First-principles data

BaSr<sub>2</sub>Si<sub>3</sub>N<sub>6</sub> (P2<sub>1</sub>/c, no. 14) was studied in HSE06, where its calculated electronic band gap equals 4.04 eV.

Within r²SCAN, Li<sub>8</sub>Ba<sub>3</sub>Ca<sub>3</sub>Si<sub>4</sub>N<sub>12</sub> (C2/m, no. 12) is found to have an optical dielectric constant calculated with r2SCAN of 5.00.

ScTe<sub>2</sub> (P-3m1, no. 164) was studied in rVV10, where its ΔE<sub>f</sub> equals -0.87 eV atom⁻¹.

Within r²SCAN, B<sub>2</sub>AsP (P-4m2, no. 115) is found to have an optical dielectric constant calculated with r2SCAN of 9.04.